{"compound": "single Ta atom on freestanding monolayer 1H-WS2 with an O_S substitutional defect in the upper face", "system": "landing site for approach from below", "method": "r2SCAN+rVV10", "remark": "this method missed its lab check", "atom height above the monolayer mid-plane [angstrom]": -3.08}
{"compound": "one In atom on suspended single-layer h-BN with a 21.8° tilt GB made of 5-7 rings, B-B bonded", "system": "adsorption from the upper side, relaxed", "method": "r2SCAN+rVV10", "remark": "this method missed its lab check", "atom height above the monolayer mid-plane [angstrom]": 2.51}
{"compound": "one gold atom on an unsupported 1H-phase NbS2 monolayer with one sulfur vacancy on the upper side", "system": "transition-state structure for through-plane migration across the sheet", "method": "rev-vdW-DF2", "atom height above the monolayer mid-plane [angstrom]": 0.58, "Bader charge on the Au atom [e]": -0.12, "Hirshfeld magnetic moment of Au [Bohr magnetons]": 0.00, "net spin moment [Bohr magnetons]": 0, "shortest Au–S distance d_min [angstrom]": 2.35, "shortest Au–Nb distance d_min [angstrom]": 2.89}
{"compound": "lone sodium atom on a free-standing one-layer 1H-WS2 membrane with a top-side S vacancy dimer", "system": "transition-state structure for through-plane migration across the sheet", "method": "r2SCAN+rVV10", "atom height above the monolayer mid-plane [angstrom]": 0.09, "Bader charge on the Na atom [e]": 0.76, "Hirshfeld magnetic moment of Na [Bohr magnetons]": 0.01, "net spin moment [Bohr magnetons]": 1, "shortest Na–S distance d_min [angstrom]": 2.52, "shortest Na–W distance d_min [angstrom]": 2.57}